[PBE] trigonal ordered Sn₁.₅Ge₀.₅C (11-20) in P3m1, no. 156, film thickness 3.8 Å: electron affinity = 4.2 eV
[PBEsol] trigonal B₃As₂Sb in P3m1, no. 156, substitutional silicon impurity at the arsenic site (Si(As)) (site 1 of 2), substitution level 1/8: computed widest DOS gap near the Fermi level E_F = 0.614 eV, computed electronic gap between occupied and empty levels = 0.000 eV